Calculated properties

r²SCAN+rVV10 with PBEsol's Born charges and ε∞ gives BaCeO3 in its perovskite form (fully relaxed Pnma, axes apc ≤ bpc ≤ cpc, single-domain response at 0 K and constant strain) (remark: not checked against measurements) a differential permittivity along a averaged over fields from −1 to +1 MV/cm of 27.6, a field-induced polarization along a at 1 MV/cm of 2.35 μC/cm² and a stored energy density ∫E dP from 0 to 1 MV/cm along a of 1.18 J/cm³.

r²SCAN+rVV10 with PBEsol's Born charges and ε∞ gives a (001) superlattice of rock-salt MgO and CaO (2 and 2 cation planes in turn, stress-free, space group P4/nmm, pseudocubic axes a ≤ b, single domain at 0 K and fixed strain) (remark: not checked against measurements; r2SCAN+rVV10 misses the rise in permittivity seen in real (Be,Mg)O films) a k value normal to the layers between fields of ±1 MV/cm of 10.8, an induced dipole moment per unit volume perpendicular to the layers at 1 MV/cm of 0.87 μC/cm² and an energy-storage density W at E = 1 MV/cm (E ⊥ layers) of 0.43 J/cm³.

DFT (LDA) predicts that a perovskite cell of 8 SrTiO3 units with 4 of its strontium atoms replaced by calcium (one quasi-random cell, (001) film at -2% biaxial strain, space group P42mc, pseudocubic axes a ≤ b, single domain at 0 K and fixed strain) (remark: the same calculation in r2SCAN+rVV10 missed its lab check; the perovskite cell's tilts and polarity may come from its cation order; for one orientation of the dopants; the cell is polar, so this may be a frozen ferroelectric's response; omits the quantum motion that keeps real SrTiO3 non-polar) has an out-of-plane dielectric constant between fields of ±1 MV/cm of 38.1, an induced out-of-plane polarisation at a field of 1 MV/cm, in the stiffer sense of 3.12 μC/cm² and an energy stored per unit volume at a through-thickness field of 1 MV/cm of the stiffer polarity of 1.53 J/cm³.

r²SCAN+rVV10 with PBEsol's Born charges and ε∞ predicts that a periodic stack of TiO2 and ZrO2 (001) layers sharing one rutile lattice (7 and 1 cation planes in turn, stress-free, space group Pmna, the ideal rutile cell's axes a ≤ b, single domain at 0 K and fixed strain) (remark: this method missed its lab check; undoped rutile TiO2 comes out much too soft) has a k value normal to the layers between fields of ±1 MV/cm of 219, an induced dipole moment per unit volume perpendicular to the layers at 1 MV/cm of 19.34 μC/cm² and an energy-storage density W at E = 1 MV/cm (E ⊥ layers) of 8.80 J/cm³.

DFT (LDA) gives SrZrO3 in its perovskite form (film orientation (110), biaxial strain -2%, space group Pnma (No. 62), pseudocubic frame with a ≤ b, single domain, temperature 0 K, constant strain) (remark: not checked against measurements) an out-of-plane dielectric constant between fields of ±1 MV/cm of 31.8, a P_ind normal to the film (E = 1 MV/cm) of 2.72 μC/cm² and a stored energy density at an out-of-plane field of 1 MV/cm of 1.37 J/cm³.

DFT-PBEsol predicts that a rutile cell of 8 TiO2 formula units in which silicon replaces 4 of the titanium atoms (single SQS, relaxed to zero stress, space group Cm, ideal rutile axes a ≤ b, single domain, 0 K, constant strain) (remark: the same calculation in r2SCAN+rVV10 missed its lab check; the cell is polar, so this may be a frozen ferroelectric's response; undoped rutile TiO2 comes out much too soft) has a secant permittivity along b between ±1 MV/cm of 36.4, an induced polarization along b at 1 MV/cm (stiffer sense) of 3.11 μC/cm², a dielectric energy density at 1 MV/cm applied in the less easily polarised sense of the b axis of 1.54 J/cm³, a field-induced polarization at 1 MV/cm along b in the softer sense of 3.16 μC/cm² and an ESD at 1 MV/cm along b (softer bias polarity) of 1.58 J/cm³.

DFT (LDA) predicts that TiO2:Ga (rutile, 2 Ga_Ti + 1 V_O in 8 f.u.) (most stable configuration found, (110)-oriented film coherently strained on MoO2, P1 symmetry, axes of the ideal rutile cell with a ≤ b, monodomain, 0 K, fixed strain) (remark: the same calculation in r2SCAN+rVV10 missed its lab check; for one orientation of the dopants; the cell is polar, so this may be a frozen ferroelectric's response; undoped rutile TiO2 comes out much too soft) has an out-of-plane dielectric constant between fields of ±1 MV/cm of 35.2, an induced out-of-plane polarisation at a field of 1 MV/cm, in the stiffer sense of 2.97 μC/cm² and an energy stored per unit volume at a through-thickness field of 1 MV/cm of the stiffer polarity of 1.46 J/cm³.

DFT-PBEsol gives rutile TiO2 with 1 Sc for Ti and 1 P for Ti in 8 formula units (lowest arrangement found, stress-free, space group Cm, the ideal rutile cell's axes a ≤ b, single domain at 0 K and fixed strain) (remark: the same calculation in r2SCAN+rVV10 missed its lab check; the cell is polar, so this may be a frozen ferroelectric's response; undoped rutile TiO2 comes out much too soft) a secant permittivity along b between ±1 MV/cm of 130, an induced polarization along b at 1 MV/cm (stiffer sense) of 9.38 μC/cm², a dielectric energy density at 1 MV/cm applied in the less easily polarised sense of the b axis of 4.31 J/cm³, a field-induced polarization at 1 MV/cm along b in the softer sense of 13.51 μC/cm² and an ESD at 1 MV/cm along b (softer bias polarity) of 6.42 J/cm³.

r²SCAN+rVV10 with PBEsol's Born charges and ε∞ gives anatase TiO2 with 2 Sc for Ti and 1 O vacancy in 12 formula units (lowest arrangement found, stress-free, space group P1, the ideal anatase cell's axes a ≤ b, single domain at 0 K and fixed strain) (remark: this method missed its lab check; the cell is polar, so this may be a frozen ferroelectric's response) a secant permittivity along b between ±1 MV/cm of 50.1, an induced polarization along b at 1 MV/cm (stiffer sense) of 3.21 μC/cm², a dielectric energy density at 1 MV/cm applied in the less easily polarised sense of the b axis of 1.52 J/cm³, a field-induced polarization at 1 MV/cm along b in the softer sense of 5.48 μC/cm² and an ESD at 1 MV/cm along b (softer bias polarity) of 3.05 J/cm³.

r²SCAN+rVV10 with PBEsol's Born charges and ε∞ predicts that a SrTiO3-based perovskite alloy with 1 La on the Sr sublattice and 1 Al on the Ti sublattice per 4 formula units (lowest arrangement found, (110) film at -2% biaxial strain, space group Pm, pseudocubic axes a ≤ b, single domain at 0 K and fixed strain) (remark: this method missed its lab check; for one orientation of the dopants; the cell is polar, so this may be a frozen ferroelectric's response; its symmetry isn't settled; omits the quantum motion that keeps real SrTiO3 non-polar) has an out-of-plane dielectric constant between fields of ±1 MV/cm of 67.5, an induced out-of-plane polarisation at a field of 1 MV/cm, in the stiffer sense of 5.84 μC/cm² and an energy stored per unit volume at a through-thickness field of 1 MV/cm of the stiffer polarity of 2.84 J/cm³.

DFT (LDA) predicts that a coherent, periodic multilayer of rock-salt-type MgO and BeO with layers parallel to (110) (5 and 1 cation planes in turn, stress-free, space group Pm, pseudocubic axes a ≤ b, single domain at 0 K and fixed strain) (remark: not checked against measurements; r2SCAN+rVV10 misses the rise in permittivity seen in real (Be,Mg)O films) has a k value normal to the layers between fields of ±1 MV/cm of 8.67, an induced dipole moment per unit volume perpendicular to the layers at 1 MV/cm of 0.68 μC/cm² and an energy-storage density W at E = 1 MV/cm (E ⊥ layers) of 0.34 J/cm³.

DFT (LDA) gives a rutile TiO2 supercell (8 formula units) with 1 Er substituting for Ti and 1 F for O (lowest-energy config. found, zero-stress cell, s.g. Cm, ideal-rutile axes a ≤ b, monodomain, const. strain, 0 K) (remark: the same calculation in r2SCAN+rVV10 missed its lab check; seems to include a switch that may be irreversible; the cell is polar, so this may be a frozen ferroelectric's response; undoped rutile TiO2 comes out much too soft) a secant permittivity along b between ±1 MV/cm of 136, an induced polarization along b at 1 MV/cm (stiffer sense) of 9.19 μC/cm², a dielectric energy density at 1 MV/cm applied in the less easily polarised sense of the b axis of 4.40 J/cm³, a field-induced polarization at 1 MV/cm along b in the softer sense of 14.67 μC/cm² and an ESD at 1 MV/cm along b (softer bias polarity) of 2.01 J/cm³.

DFT-PBEsol predicts that rutile TiO2 with 1 La for Ti and 1 interstitial H in 16 formula units (lowest arrangement found, stress-free, space group P1, the ideal rutile cell's axes a ≤ b, single domain at 0 K and fixed strain) (remark: the same calculation in r2SCAN+rVV10 missed its lab check; the rutile cell is partly reconstructed; the rutile cell can't hold a distortion that may lower it; seems to include a switch that may be irreversible; the cell is polar, so this may be a frozen ferroelectric's response; undoped rutile TiO2 comes out much too soft) has a c-axis large-signal dielectric constant κ for a ±1 MV/cm field swing of 350, a field-induced polarization at 1 MV/cm along c (stiffer field polarity) of 18.17 μC/cm², a dielectric energy density at 1 MV/cm along the stiffer of the ±c directions of 7.41 J/cm³, an induced polarization P_ind at E = 1 MV/cm (along c, softer polarity) of 43.55 μC/cm² and an energy storage density at 1 MV/cm in the softer direction along the c axis of 18.31 J/cm³.

DFT (LDA) predicts that a (111) superlattice of perovskite SrTiO3 and BaZrO3 (3 and 1 cation planes in turn, stress-free, space group P1, pseudocubic axes a ≤ b ≤ c, single domain at 0 K and fixed strain) (remark: the same calculation in r2SCAN+rVV10 missed its lab check; functionals disagree on how polar it is; the cell is polar, so this may be a frozen ferroelectric's response; omits the quantum motion that keeps real SrTiO3 non-polar) has a k value normal to the layers between fields of ±1 MV/cm of 162, a polarization induced by 1 MV/cm (normal to the layers, in the stiffer sense) of 12.71 μC/cm², an energy density stored at 1 MV/cm (normal to the layers, in the stiffer sense) of 6.17 J/cm³, a polarization induced by 1 MV/cm (normal to the layers, in the softer sense) of 15.89 μC/cm² and an energy density stored at 1 MV/cm (normal to the layers, in the softer sense) of 7.93 J/cm³.

DFT-PBEsol predicts that SrTiO3 in its perovskite form ((110) film clamped to the lattice of SrVO3, space group Imm2, pseudocubic axes a ≤ b, single domain at 0 K and fixed strain) (remark: the same calculation in r2SCAN+rVV10 missed its lab check; functionals disagree on whether it's polar; seems to include a switch that may be irreversible; the cell is polar, so this may be a frozen ferroelectric's response; omits the quantum motion that keeps real SrTiO3 non-polar) has an out-of-plane dielectric constant between fields of ±1 MV/cm of 267, an induced out-of-plane polarisation at a field of 1 MV/cm, in the stiffer sense of 11.92 μC/cm² and an energy stored per unit volume at a through-thickness field of 1 MV/cm of the stiffer polarity of 4.75 J/cm³.

DFT-PBEsol gives perovskite BaTiO3 with 7 Zr for Ti in 8 formula units (one quasi-random cell, stress-free, space group P1, pseudocubic axes a ≤ b ≤ c, single domain at 0 K and fixed strain) (remark: not checked against measurements; functionals disagree on whether it's polar; seems to include a switch that may be irreversible; the cell is polar, so this may be a frozen ferroelectric's response) a differential permittivity along a averaged over fields from −1 to +1 MV/cm of 112, a field-induced polarization along a at 1 MV/cm (stiffer sense) of 7.06 μC/cm², a volumetric energy density on charging to 1 MV cm⁻¹ in the dielectrically stiffer sense along a of 3.11 J/cm³, a field-induced polarization along a at 1 MV/cm (softer sense) of 12.60 μC/cm² and an energy storage density at 1 MV/cm along the a axis, in the softer sense of 2.72 J/cm³.

r²SCAN+rVV10 with PBEsol's Born charges and ε∞ predicts that anatase TiO2 co-doped with 2 Al and 1 Mo on Ti sites per 8 formula units (energetically preferred among the configurations studied, no residual stress, space group No. 8 (Cm), a ≤ b (ideal anatase host axes), monodomain at 0 K with strain held fixed) (remark: this method missed its lab check) has a secant permittivity along b between ±1 MV/cm of 38.5, an induced polarization along b at 1 MV/cm (stiffer sense) of 3.32 μC/cm², a dielectric energy density at 1 MV/cm applied in the less easily polarised sense of the b axis of 1.64 J/cm³, a field-induced polarization at 1 MV/cm along b in the softer sense of 3.33 μC/cm² and an ESD at 1 MV/cm along b (softer bias polarity) of 1.65 J/cm³.

DFT (LDA) predicts that a (100) superlattice of rutile TiO2 and SnO2 (5 and 1 cation planes in turn, stress-free, space group P2/m, the ideal rutile cell's axes, single domain at 0 K and fixed strain) (remark: the same calculation in r2SCAN+rVV10 missed its lab check; the rutile cell can't hold a distortion that may lower it; functionals disagree on whether it's polar; undoped rutile TiO2 comes out much too soft) has a k value normal to the layers between fields of ±1 MV/cm of 55.5, an induced dipole moment per unit volume perpendicular to the layers at 1 MV/cm of 4.82 μC/cm² and an energy-storage density W at E = 1 MV/cm (E ⊥ layers) of 2.42 J/cm³.

r²SCAN+rVV10 with PBEsol's Born charges and ε∞ predicts that a perovskite cell of 8 SrHfO3 units with 1 of its strontium atoms replaced by magnesium (stress-free, space group Pm, pseudocubic axes a ≤ b ≤ c, single domain at 0 K and fixed strain) (remark: not checked against measurements) has a c-axis large-signal dielectric constant κ for a ±1 MV/cm field swing of 25.0, an induced polarisation along the c axis at 1 MV/cm of 2.12 μC/cm² and an energy storage density at 1 MV/cm along c of 1.06 J/cm³.

DFT-PBEsol gives a coherent periodic TiO2/HfO2 multilayer in the anatase structure with (001)-oriented layers (2 and 2 cation planes in turn, stress-free, space group P21/m, the ideal anatase cell's axes a ≤ b, single domain at 0 K and fixed strain) (remark: the same calculation in r2SCAN+rVV10 missed its lab check) a k value normal to the layers between fields of ±1 MV/cm of 17.3, an induced dipole moment per unit volume perpendicular to the layers at 1 MV/cm of 1.44 μC/cm² and an energy-storage density W at E = 1 MV/cm (E ⊥ layers) of 0.72 J/cm³.

DFT-PBEsol gives perovskite SrHfO3 with 1 Y for Hf and 1 Ta for Hf in 8 formula units (lowest arrangement found, stress-free, space group P-1, pseudocubic axes a ≤ b ≤ c, single domain at 0 K and fixed strain) (remark: not checked against measurements) a differential permittivity along a averaged over fields from −1 to +1 MV/cm of 40.9, a field-induced polarization along a at 1 MV/cm of 3.53 μC/cm² and a stored energy density ∫E dP from 0 to 1 MV/cm along a of 1.75 J/cm³.

DFT (LDA) gives TiO2 in its anatase form (epitaxial (112) film at -0.5% misfit strain, C2/c symmetry, undistorted anatase axes with a ≤ b, single-domain state at 0 K, strain held fixed) (remark: the same calculation in r2SCAN+rVV10 missed its lab check) an out-of-plane dielectric constant between fields of ±1 MV/cm of 48.0, a P_ind normal to the film (E = 1 MV/cm) of 4.16 μC/cm² and a stored energy density at an out-of-plane field of 1 MV/cm of 2.08 J/cm³.

DFT-PBEsol gives TiO2:Ba (rutile, 2 Ba_Ti + 2 V_O in 8 f.u.) (lowest arrangement found, stress-free, space group Ima2, the ideal rutile cell's axes a ≤ b, single domain at 0 K and fixed strain) (remark: the same calculation in r2SCAN+rVV10 missed its lab check; the rutile cell is probably only metastable; the rutile cell is partly reconstructed; functionals give different space groups; undoped rutile TiO2 comes out much too soft) a c-axis large-signal dielectric constant κ for a ±1 MV/cm field swing of 20.8, a field-induced polarization at 1 MV/cm along c (stiffer field polarity) of 1.75 μC/cm², a dielectric energy density at 1 MV/cm along the stiffer of the ±c directions of 0.86 J/cm³, an induced polarization P_ind at E = 1 MV/cm (along c, softer polarity) of 1.76 μC/cm² and an energy storage density at 1 MV/cm in the softer direction along the c axis of 0.88 J/cm³.

DFT (LDA) predicts that the Ruddlesden-Popper form of Ca2HfO4 ((001) film at 0% biaxial strain, space group Pbca, the ideal Ruddlesden-Popper cell's axes a ≤ b, single domain at 0 K and fixed strain) (remark: not checked against measurements) has an out-of-plane dielectric constant between fields of ±1 MV/cm of 14.1, a P_ind normal to the film (E = 1 MV/cm) of 1.16 μC/cm² and a stored energy density at an out-of-plane field of 1 MV/cm of 0.58 J/cm³.

DFT-PBEsol gives TiO2:La (rutile, 2 La_Ti + 1 V_O in 8 f.u.) (lowest-energy ordering identified, epitaxial (001) film strained biaxially by 0%, P1, parent rutile axes with a ≤ b, single-domain state at T = 0 K, strain held fixed) (remark: the same calculation in r2SCAN+rVV10 missed its lab check; the rutile cell is partly reconstructed; undoped rutile TiO2 comes out much too soft) an out-of-plane dielectric constant between fields of ±1 MV/cm of 33.3, an induced out-of-plane polarisation at a field of 1 MV/cm, in the stiffer sense of 2.78 μC/cm² and an energy stored per unit volume at a through-thickness field of 1 MV/cm of the stiffer polarity of 1.37 J/cm³.

DFT-PBEsol predicts that perovskite SrTiO3 with 1 La and 1 Li both substituting for Sr per 8 formula units (lowest arrangement found, stress-free, space group Amm2, pseudocubic axes a ≤ b ≤ c, single domain at 0 K and fixed strain) (remark: the same calculation in r2SCAN+rVV10 missed its lab check; the cell is polar, so this may be a frozen ferroelectric's response; omits the quantum motion that keeps real SrTiO3 non-polar) has a differential permittivity along a averaged over fields from −1 to +1 MV/cm of 137, a field-induced polarization along a at 1 MV/cm of 12.00 μC/cm² and a stored energy density ∫E dP from 0 to 1 MV/cm along a of 5.42 J/cm³.

DFT (LDA) gives perovskite AgTaO3 (stress-free, space group R-3c, pseudocubic axes a ≤ b ≤ c, single domain at 0 K and fixed strain) (remark: the same calculation in r2SCAN+rVV10 missed its lab check; the soft mode is very sensitive to the pseudopotentials) a c-axis large-signal dielectric constant κ for a ±1 MV/cm field swing of 154, an induced polarisation along the c axis at 1 MV/cm of 13.57 μC/cm² and an energy storage density at 1 MV/cm along c of 5.69 J/cm³.

DFT-PBEsol predicts that the rutile polymorph of TiO2 ((001) film strained 25% of the way to the lattice of MoO2, space group I212121, the ideal rutile cell's axes a ≤ b, single domain at 0 K and fixed strain) (remark: the same calculation in r2SCAN+rVV10 missed its lab check; its symmetry isn't settled; undoped rutile TiO2 comes out much too soft) has an out-of-plane dielectric constant between fields of ±1 MV/cm of 498, a P_ind normal to the film (E = 1 MV/cm) of 43.98 μC/cm² and a stored energy density at an out-of-plane field of 1 MV/cm of 17.21 J/cm³.

DFT (LDA) gives a periodic (001) heterostructure of alternating SrTiO3 and BaTiO3 perovskite layers (3 and 1 cation planes in turn, stress-free, space group Pc, pseudocubic axes a ≤ b, single domain at 0 K and fixed strain) (remark: the same calculation in r2SCAN+rVV10 missed its lab check; seems to include a switch that may be irreversible; the cell is polar, so this may be a frozen ferroelectric's response; its symmetry isn't settled; omits the quantum motion that keeps real SrTiO3 non-polar) a k value normal to the layers between fields of ±1 MV/cm of 240, a polarization induced by 1 MV/cm (normal to the layers, in the stiffer sense) of 14.24 μC/cm², an energy density stored at 1 MV/cm (normal to the layers, in the stiffer sense) of 5.25 J/cm³, a polarization induced by 1 MV/cm (normal to the layers, in the softer sense) of 28.02 μC/cm² and an energy density stored at 1 MV/cm (normal to the layers, in the softer sense) of 5.91 J/cm³.

r²SCAN+rVV10 with PBEsol's Born charges and ε∞ gives the 8-formula-unit anatase TiO2 cell containing 1 Dy_Ti and 1 F_O (energetically preferred among the configurations studied, no residual stress, space group No. 8 (Cm), a ≤ b (ideal anatase host axes), monodomain at 0 K with strain held fixed) (remark: this method missed its lab check; the anatase cell is probably only metastable; the cell is polar, so this may be a frozen ferroelectric's response) a secant permittivity along b between ±1 MV/cm of 113, an electric-field-induced polarisation in the b direction under 1 MV/cm of 9.92 μC/cm² and a stored energy density ∫E dP from 0 to 1 MV/cm along b of 4.03 J/cm³.

DFT-PBEsol gives perovskite SrTiO3 with 1 Zn for Sr in 8 formula units (stress-free, space group Amm2, pseudocubic axes a ≤ b ≤ c, single domain at 0 K and fixed strain) (remark: the same calculation in r2SCAN+rVV10 missed its lab check; the cell is polar, so this may be a frozen ferroelectric's response; omits the quantum motion that keeps real SrTiO3 non-polar) a differential permittivity along a averaged over fields from −1 to +1 MV/cm of 137, a field-induced polarization along a at 1 MV/cm of 12.01 μC/cm² and a stored energy density ∫E dP from 0 to 1 MV/cm along a of 4.86 J/cm³.

DFT-PBEsol gives anatase TiO2 co-doped with 2 Ga and 1 Mo on Ti sites per 16 formula units (space group P-4m2, lowest-energy configuration sampled, fully relaxed at zero pressure, a ≤ b in the parent anatase frame, single domain, strain held fixed, 0 K) (remark: the same calculation in r2SCAN+rVV10 missed its lab check) a secant permittivity along b between ±1 MV/cm of 50.9, an electric-field-induced polarisation in the b direction under 1 MV/cm of 4.42 μC/cm² and a stored energy density ∫E dP from 0 to 1 MV/cm along b of 2.19 J/cm³.